Relaxed structures from a DFT study of the aqueous cleavage of the Nb-N bond of NbO(OH)2-NHNbO(OH)2 (a cluster model of the oxidised surface of a nitride of Nb) by OH⁻; 3 further explicit waters, hydrolysis

They can include metastable forms and fragments. Learned potentials proposed many of the starting structures.

The products' complex (12 H, 1 N, 2 Nb and 10 O atoms, charge -1, singlet), relaxed in B3LYP-D4 in a continuum of water:
25
pbc="F F F"
O 3.61 -1.342 -0.587
Nb 1.882 -1.254 -0.29
O 1.616 -3.128 0.323
O 1.708 -0.491 1.51
N 1.426 -2.152 -2.398
Nb -1.161 2.162 1.201
O -1.61 4.072 0.832
O -2.007 0.324 0.981
O -2.221 2.328 2.849
O 0.469 2.006 1.835
O 1.446 0.434 -1.166
O -0.55 -1.395 -0.378
O -0.798 1.931 -0.747
H 1.829 -3.083 -2.53
H 1.272 0.379 1.653
H 1.789 -1.56 -3.15
H -2.4 -0.046 1.786
H -3.19 2.346 2.851
H -1.519 1.868 -1.39
H 0.586 0.913 -1.087
H 0.753 -3.501 0.549
H -1.28 4.437 -0.002
H -1.104 -0.748 0.156
H -0.963 -2.261 -0.25
H 0.419 -2.239 -2.554
